[GGA-PBEsol] intermetallic PtAl (P2₁3), randomly distributed Al_Pt substitutional defects, 6.2 per 100 lattice sites, or 12% of the Pt sites: typical nearest-neighbour Pt–Pt separation = 2.97 Å, typical shortest Pt–Al distance for each Pt atom = 2.53 Å, typical nearest-neighbour Al–Al separation = 2.76 Å